Crystal; Case; Functional; Remark; Em,min for one proton hop to another O, q = +1 [eV]
interstitial H in amorphous InGaZnO₄ (cooling rate of 270 × 10¹² K/s); averaged over sites; DD-PBE0; "a learned potential made the glass; not checked against measurements"; 0.70